| Crystal | Case | Method | Remark | Energy at reaction coordinate s = 0.08 Å with respect to the initial structure [meV per 4-atom cell] | Energy at reaction coordinate s = 0.17 Å with respect to the initial structure [meV per 4-atom cell] | Energy at reaction coordinate s = 0.26 Å with respect to the initial structure [meV per 4-atom cell] | Energy at reaction coordinate s = 0.36 Å with respect to the initial structure [meV per 4-atom cell] | Energy at reaction coordinate s = 0.46 Å with respect to the initial structure [meV per 4-atom cell] |
|---|---|---|---|---|---|---|---|---|
| an SnS-type monolayer of SiTe | uniform polarization reversal at fixed lattice, s is the path length over all atoms | r²SCAN+rVV10 | not checked against measurements; the gap closes away from the polar form, so it's sensitive to the k-mesh; the gap closes, so it's sensitive to the k-mesh | 13.1 | 47.2 | 80.7 | 100.6 | 105.8 |